DFT results

Crystal & Symmetry & Case & Functional & Remark & Result \\
\hline
tetragonal Y$_{2}$BiO$_{2}$ & I4/mmm, no. 139 & C substituting for O (C$_{O}$), 1 in 10 & GGA-PBEsol & - & density of states N(E) averaged over approximately E$_{F}$ ± 0.4 eV 0.311 states/eV per atom \\
MgIn12Sn3 & P4/mmm & - & DFT-LDA & - & density of states N(E) averaged over approximately E$_{F}$ ± 0.4 eV 0.429 states/eV per atom \\
rhombohedral TaBSe & R-3m, no. 166 & - & DFT-LDA & doubtful: it includes the strain energy of another functional's geometry & enthalpy of formation -0.85 eV per atom \\
FePd2Zn & - & (110) film, about 8 Å thick, with Ga for the outermost Zn & vdW-DF-cx & - & work function φ 4.53 eV \\
PtCu4 & I4/m & - & PET-OMAD-S (machine-learned potential) & - & isotropic shear modulus μ (Hill approximation) 46.54 GPa; aggregate Young's modulus Y (VRH) 128.2 GPa; elastic stiffness coefficient c$_{11}$ 225.9 GPa; elastic stiffness coefficient c$_{12}$ 144.0 GPa; elastic stiffness coefficient c$_{13}$ 156.2 GPa; elastic stiffness coefficient c$_{33}$ 205.3 GPa \\
orthorhombic ordered In$_{0.6}$Al$_{0.4}$P$_{0.4}$As$_{0.6}$ & Imm2, no. 44 & (100) surface, 6.2 Å film & r2SCAN meta-GGA & - & surface energy γ 0.78 J m-2 \\
hexagonal Ru$_{2}$B$_{3}$ & P6$_{3}$/mmc, no. 194 & Al substituting for B (Al$_{B}$) (6-fold site), 1 in 24 & r2SCAN meta-GGA & - & substitution energy E$_{sub}$ 1.54 eV \\
tetragonal BaIr$_{2}$Sn$_{2}$ & I4/mmm, no. 139 & (101) surface, 12.5 Å film & HSE06 hybrid DFT & - & work function φ 3.72 eV \\
trigonal RhTeBr & P3m1, no. 156 & - & PET-OMat-S+D3(BJ) (machine-learned potential) & without LO-TO splitting & highest Γ-point phonon frequency 235 1/cm \\
Hf3ZrSn2S4Se8 & Cm & - & r2SCAN+D3(BJ) & - & mean bond length at the Hf site for 6-fold coordination 2.642 Å; mean bond length at the Zr site for 6-fold coordination 2.630 Å \\
Mg2ScZn9 & C2/m & - & r2SCAN meta-GGA & - & density of states N(E) averaged over approximately E$_{F}$ ± 0.4 eV 0.319 states/eV per atom \\
O3-NaCoO$_{2}$ & R-3m, no. 166 & (11-20) surface, 7.2 Å film & GGA-PBEsol & doubtful & E$_{vac}$ − E$_{CBM}$ 3.53 eV \\
tetragonal Ca$_{2}$PdIn & P4/mmm, no. 123 & Pb substituting for In (Pb$_{In}$), 1 in 8 & HSE06 hybrid DFT & - & substitution energy E$_{sub}$ -0.22 eV \\
cubic Sc$_{2}$IrAg & Fm-3m, no. 225 & neutral vacancy on the Sc sublattice (V$_{Sc}$), 32-atom cell, from the pure elements & GGA-PBEsol & doubtful & formation enthalpy 2.90 eV \\
tetragonal ordered Hg$_{0.4}$Zn$_{0.6}$S$_{0.8}$Se$_{0.2}$ & I-4m2, no. 119 & - & r2SCAN meta-GGA & - & electron effective mass m* 0.12 m0 \\
rhombohedral CaNi$_{2}$P$_{2}$O$_{8}$ & R-3, no. 148 & neutral vacancy on the O sublattice (V$_{O}$) (1-fold site), 52-atom cell & r2SCAN meta-GGA & - & computed widest gap in the density of states around E$_{F}$ 1.952 eV; computed energy of the lowest unoccupied state relative to the highest occupied state 1.952 eV \\
CuCd2GaS4 & I-42m & - & HSE06 hybrid DFT & - & electron effective mass m* 0.18 m0 \\
cubic HfIrCuAl & F-43m, no. 216 & vanadium substituting for Hf, 1 in 8 & HSE06 hybrid DFT & - & substitution energy E$_{sub}$ 0.67 eV \\
Ca2H3Br & P-3m1 & (10-10) surface, 10.0 Å film & HISS & - & computed band gap E$_{g}$ 2.94 eV \\
monoclinic AgGe$_{2}$As$_{3}$ & Cc, no. 9 & (010) surface, 12.2 Å film & MACE-MPA-0 (machine-learned potential) & - & surface energy γ 0.41 J m-2 \\
cubic ordered Mg$_{0.5}$Zn$_{0.5}$Co$_{2}$S$_{4}$ & F-43m, no. 216 & neutral Cu interstitial (Cu$_{i}$), 28-atom cell, from the pure elements & PET-OMat-S (machine-learned potential) & - & formation enthalpy 1.27 eV \\
orthorhombic Ag$_{2}$HgGeS$_{2}$Te$_{2}$ & Fmm2, no. 42 & (110) surface, 9.0 Å film & HSE12 & doubtful: this k-mesh is coarse for a metal & ionization potential 5.71 eV \\
monoclinic ordered GaTe$_{0.25}$Se$_{0.25}$S$_{0.5}$ & Pm, no. 6 & freestanding sheet, 1 layer & PET-OMat-S+D3(BJ) (machine-learned potential) & - & enthalpy of formation -0.50 eV per atom \\
MoPt5Cu4 & P4/mmm & (101) surface, 10.9 Å film & optPBE-vdW & - & work function φ 5.20 eV \\
tetragonal Mn$_{4}$FeAl$_{5}$ & P4/mmm, no. 123 & (110) surface, 7.9 Å film & r2SCAN meta-GGA & - & density of states N(E) averaged over approximately E$_{F}$ ± 0.2 eV 0.532 states/eV per atom; degree of spin polarisation around E$_{F}$ -49.92 %; maximum site-projected spin moment 3.458 Bohr magnetons \\
NaAsS2 & Cc & neutral Na vacancy, 32-atom cell & mBEEF & - & M$_{tot}$ per cell 1 Bohr magnetons; maximum site-projected spin moment 0.136 Bohr magnetons \\
Rh4PdAl5 & P4/mmm & (110) surface, 6.3 Å film & HSE06 hybrid DFT & - & work function φ 4.75 eV \\
rhombohedral FeCo$_{3}$Ni & R3m, no. 160 & - & SOGGA & - & density of states N(E) averaged over approximately E$_{F}$ ± 0.4 eV 1.184 states/eV per atom; degree of spin polarisation around E$_{F}$ -48.07 %; maximum site-projected spin moment 2.321 Bohr magnetons \\
monoclinic CaRuZn & C2/m, no. 12 & Zr substituting for Ca (Zr$_{Ca}$), 1 in 12 & HSE06 hybrid DFT & doubtful: this method may have relaxed the cell to another structure than the given one & substitution energy E$_{sub}$ -0.23 eV \\
rhombohedral Au$_{4}$In$_{2}$Sb & R-3m, no. 166 & (0001) surface, 13.2 Å film & PET-MAD-S 1.6 (machine-learned potential) & - & surface energy γ 0.99 J m-2 \\
monoclinic Mg$_{7}$Zn$_{2}$Al$_{2}$ & C2/m, no. 12 & (100) surface, 10.6 Å film & r2SCAN meta-GGA & - & density of states N(E) averaged over approximately E$_{F}$ ± 0.2 eV 0.393 states/eV per atom \\
D022 NbPd$_{3}$ & I4/mmm, no. 139 & Li substituting for Pd (Li$_{Pd}$) (site 1 of 2), 3.7% Li & r2SCAN meta-GGA & - & unit cell dimension a 3.909 Å; cell length c 7.970 Å; average of the 12 shortest interatomic distances from the doping site 2.765 Å; atomic volume change ΔΩ/Ω$_{0}$ -0.278 % \\